First-principles data

| Formula | Symmetry | Case | Method | Remark | Result |
|---|---|---|---|---|---|
| Rh5Ga2As | Pbam, #55 | - | r2SCAN | - | average volume per atom 13.9 Å^3/atom |
| Cs6SeI4 | R-3c | - | TDDFT on the F centre (PBE0, in an embedded cluster) | - | mean F-band absorption energy E_abs from time-dependent DFT 1.51 eV; F-centre excitation energy (lowest band component, TD-DFT) 1.32 eV; energy splitting ΔE of the F center's optical absorption band in TDDFT 0.44 eV |
| Sr4Bi3 | I-43d, #220 | - | r2SCAN | - | calculated E_gap 0.00 eV |
| ZrNb5C6(10-1) surface | C2/m, #12 | - | r2SCAN | - | surface energy per unit area 1.60 J/m^2 |
| Rb16Li8Al8H47Cl | P1 | - | r²SCANh | - | average volume per atom 14.9 Å^3/atom |
| pyrochlore Sc2Si2O7 | Fd-3m | interstitial Ar | r²SCAN, against HSE06's band edges | - | position of the defect's donor level below E_CBM 3.98 eV; deepest defect level measured from the nearest band edge 1.69 eV |
| Cu3AsS4 | Pmn21 | - | r2SCAN | - | r2SCAN electronic dielectric constant 14.48 |
| Cu8Hg3TaSi4Te8Se8 | C2, #5 | - | r²SCAN+rVV10 | the magnetic order is undecided | net magnetization 0.00 μ_B/atom |